{"formula": "HfO2", "sg": "No. 29", "case": "substitutional C on the O site next to substitutional La on the Hf site (CO–LaHf), charge 0, spin 1/2, on the O site with 4 Hf at a mean 2.18 Å, about C1 symmetry, nucleus: Hf with 6 O at 2.05 to 2.17 Å and 1 C at 2.57 Å, 2.57 Å from the atom with the most spin", "xc": "HSE06", "remark": "the electron may be partly the host's own; the isotropic part lacks core polarization", "isotropic component of the ¹⁷⁷Hf hyperfine tensor [MHz]": 55.9, "axial part (A∥ − A_iso)/2 of the ¹⁷⁷Hf hyperfine tensor [MHz]": 7.96}
{"formula": "a-InGaZnO (In:Ga:Zn = 5:1:6)", "case": "O atom (bonded to 3 In and 1 Zn; 3.53 Å from the defect) at an O vacancy (charge +2; the missing O was bonded to 2 In and 2 Zn; nearest metals In at 2.2 Å, Zn at 2.5 Å, Zn at 2.5 Å, Zn at 2.9 Å and Zn at 3.2 Å)", "xc": "HSE06 on r2SCAN geometries", "remark": "such values missed their lab check; a learned potential made the glass; includes a lasting rearrangement of the glass; the sign means little, as η is near 1", "C_Q(¹⁷O) [MHz]": 3.01}
{"formula": "O diffusion along the (10-11)[1-210] symmetric tilt grain boundary in hcp Ti", "xc": "r²SCAN", "remark": "this method missed its lab check", "segregation energy from the energetically most favorable site in bulk titanium (negative if exothermic) [eV]": -0.04}
{"formula": "SiC", "sg": "No. 216", "case": "interstitial carbon at the 90° Shockley partial with an silicon core, Burgers vector 1/6⟨112⟩, line along ⟨110⟩, glide plane (111), core structure: glide set, with the double-period reconstruction, one defect per 12.3 Å of line", "xc": "r²SCAN", "remark": "this method missed its lab check in Si", "binding energy to the dislocation in charge state +1 (positive = attractive) [eV]": 3.89, "binding energy to the dislocation in charge state +2 (positive = attractive) [eV]": 3.67, "binding energy to the dislocation in charge state 0 (positive = attractive) [eV]": 4.10}